First-principles data

Calculations on the (100) facet of Pt4Pd4Bi [I4/mmm, no. 139] (16.9 Å film) with HSE06 hybrid DFT yield a density of electronic states g(E) within roughly 0.2 eV on either side of the Fermi level of 0.674 states/eV per atom. With r2SCAN meta-GGA, we obtain for Ca2MgAsBi [Cmc21, no. 36] a reciprocal of the direction-averaged inverse hole effective mass of 0.391 m_e. Calculations on Pb substituting for Al in InAlB4N6 [P3m1] (1 in 4) with HSE06 hybrid DFT (remark: doubtful: it includes the strain energy of another functional's geometry) yield an energy of substitution of 10.18 eV. Calculations on a neutral Tl vacancy in Tl2WCl4Br2 [C2/m] (36-atom cell) with HSE06 hybrid DFT (remark: doubtful: the cells may be in different spin or electronic states, so their differences needn't come from the stated change) yield a density of electronic states g(E) within roughly 0.4 eV on either side of the Fermi level of 0.309 states/eV per atom. Calculations on BaYNO [Pca21] with DFT (PBEsol) yield a calculated band gap of 1.87 eV. With HSE06 hybrid DFT, we obtain for Ga4AlAsSb4 [Cm] a cell volume per atom of 27.7 Å^3/atom. Calculations on Ta4FeCo [I422, no. 97] with DFT (PBEsol) (remark: without LO-TO splitting) yield a highest phonon wavenumber at q = 0 (without LO–TO splitting) of 314 1/cm. Calculations on Sr_Ca in CaPd3Au2 [P6/mmm, no. 191] (1 in 6) with r2SCAN meta-GGA yield a density of electronic states g(E) within roughly 0.4 eV on either side of the Fermi level of 0.515 states/eV per atom. Calculations on the (110) surface of Ta5W4Mo [P4/mmm] (9.1 Å film) with r2SCAN meta-GGA yield an electron work function of 4.81 eV. With HISS, we obtain for O substituting for S in Ag2ZnSnS4 [I-42m] (1 in 16) a calculated width of the largest electronic gap close to E_F of 1.659 eV and a calculated E_gap (HOMO-LUMO) of 1.659 eV. Calculations on MnTiVSe4 [P1] with SCAN+rVV10 yield a largest local magnetic moment (spin contribution) of 4.306 μ_B. Calculations on Sr5Ca [P4/mmm] with r2SCAN meta-GGA yield a density of electronic states g(E) within roughly 0.2 eV on either side of the Fermi level of 1.433 states/eV per atom.